Simulation summary

DFT-HSE06 predicts that Si(001)/SiO2 interface with roughness and interstitial Fe (1.69×10¹⁴ per cm²) (remark: a nearly equal site gives another shift; energies inside the oxide are probably several eV too high; an idealized interface; this method failed its lab check) has an energy relative to the main interface site (as an interstitial, in the interior of Si) of -0.13 eV, an energy relative to the main interface site (as an interstitial, in the interface) of 0.00 eV and an energy relative to the main interface site (as an interstitial, in the interior of SiO2) of 1.94 eV.
DFT-HSE06 predicts that nitrogen sitting on germanium or silicon sites where the SiO2 layer meets the underlying Si0.5Ge0.5(001) (1.62×10¹⁴ per cm²) (remark: another sort of site lies lower; energies inside the oxide are probably several eV too high; a lone dopant may differ; an idealized interface; this method failed its lab check) has an energy relative to the main interface site (in place of Ge, in the interior of Si0.5Ge0.5) of 1.50 eV, an energy relative to the main interface site (in place of Ge, in the second atomic layer of Si0.5Ge0.5) of 0.00 eV, an energy relative to the main interface site (in place of O, in the interface) of -0.96 eV and an energy relative to the main interface site (in place of Si, in the interior of SiO2) of 12.21 eV.